Calculated properties

With PBEsol, we obtain for NiSi(001) (space group Pmmn) (4.7 Å thick film) a mean nearest-neighbour (NN) spacing of 2.310 Å, a vertical distance between the film's topmost and bottommost nuclei of 3.103 Å and a shortest interatomic distance of 2.310 Å.
Calculations on Pb4S2SeTe (space group R3m) with BLYP (remark: doubtful: it includes the strain energy of another functional's geometry) yield an E_form of -0.59 eV/atom.
Calculations on AlGa3As3Sb(11-20) (space group P3m1) (10.3 Å thick film) with PBE yield a mean nearest-neighbour (NN) spacing of 2.496 Å, a vertical distance between the film's topmost and bottommost nuclei of 9.269 Å and a shortest interatomic distance of 2.439 Å.
Calculations on an isolated sheet of PbSiCTe (space group R3m) (number of layers: 1) with HSE06@PBE (remark: doubtful) yield an EA of 3.60 eV.
As measured, bulk SiO2 (quartz, P3121) has a band gap of 9.0 eV (approximate). With PBE0@PBE, we obtain for α-quartz SiO2(0001) (space group P3121) (7.3 Å thick film) a calculated energy gap of 6.30 eV.
With MACE-MPA-0+D3(BJ) (machine-learned potential), we obtain for TiNiCl6 (space group R3) a modulus of rigidity (Hill average) of 9.07 GPa, a Young's modulus (Voigt–Reuss–Hill average) of 23.02 GPa, a stiffness matrix element C11 of 54.20 GPa, a stiffness matrix element C12 of 16.22 GPa, a stiffness matrix element C13 of 2.20 GPa and a stiffness matrix element C33 of 20.96 GPa.
Calculations on a neutral Sn vacancy (site 1 of 2) in HfSn3O8 (space group C222) (36-atom cell, from the pure elements) with PBEsol yield a formation enthalpy of 12.55 eV.
Calculations on phenacite-type Ge3N4(0001) (4.6 Å thick film) with HSE06@PBE yield a calculated minimum direct band gap of 1.609 eV.
With PBEsol, we obtain for ErAs(110) (space group Fm-3m) (4.0 Å thick film) (remark: not the ground state; doubtful) a work function φ of 4.36 eV.
Calculations on the (110) surface of β-LiAl (space group Fd-3m) (6.7 Å film) with PBE yield a mean nearest-neighbour (NN) spacing of 2.715 Å, a vertical distance between the film's topmost and bottommost nuclei of 4.821 Å and a shortest interatomic distance of 2.673 Å.
Calculations on B_C in dolomite-type CdMgC2O6 (1-in-8 replacement) with PBE yield a unit-cell parameter a of 4.848 Å, a c-axis lattice parameter of 15.91 Å, a mean dopant–neighbour distance over the 3 closest atoms of 1.372 Å and an atomic volume change ΔΩ/Ω_0 of 0.438 %.
With MACE-MPA-0 (machine-learned potential), we obtain for Sr2PbO4-type SnCd2O4 a compression modulus of 136 GPa.